At the HSE06 level, orthorhombic Hf-Zn-Ga compound Hf2ZnGa in #38 (remark: doubtful: it includes the strain energy of another functional's geometry) shows a formation energy of -0.37 eV/atom. According to LDA, Hf2AlN MAX phase has a formation energy of -1.33 eV/atom. At the r2SCAN level, orthorhombic Ir-Pt-Ni compound IrPt2Ni in #47 (remark: doubtful) shows a formation energy of 0.02 eV/atom. According to MACE-MPA-0+D3(BJ) (machine-learned potential), monoclinic ordered AlSe0.25S0.75 in #8 has a formation energy of -0.82 eV/atom. According to MS0, Ir2PdMg3 in Cmmm has a formation energy of -0.39 eV/atom. At the HSE06 level, Nb3Rh in Pm-3n shows a formation energy of -0.40 eV/atom. At the r2SCAN level, trigonal BaHfAs2O8 in #147 shows a formation energy of -2.40 eV/atom. At the r2SCAN level, cubic zinc iridium telluride ZnIr2Te4 in #227 shows a formation energy of -0.35 eV/atom.